Calculated properties

NiSb₂(110) [Pnnm] on top of CuGaTe₂(110) [I4̄2d]; r²SCAN+rVV10 with HSE06 band edges (remark: this method failed a lab check: a barrier's change between two metals on one substrate); barrier height ΦBn: 0.793 eV; barrier height ΦBp: 0.407 eV
W(110) on WC-ended W2C(110) (ζ-Fe2N structure); r²SCAN+rVV10; work of separation W_sep: 5.15 J/m2; work of adhesion Wad (at most 2γ_metal): 5.15 J/m2; wetting angle θ: 71.5 °; metal–substrate distance: 1.50 Å
Pnma CaTiO3(100) on P42/mnm MgF2(100), fit 2; r²SCAN+rVV10 with HSE06 band edges; valence band step from MgF₂ to CaTiO₃: 2.20 eV; conduction band step from MgF₂ to CaTiO₃: -3.51 eV
bilayer with MoSi₂N₄ on top of GaGeTe; r²SCAN+rVV10 with HSE06 band edges (remark: this method failed a lab check: barrier for holes); valence band step from MoSi₂N₄ to GaGeTe: 0.715 eV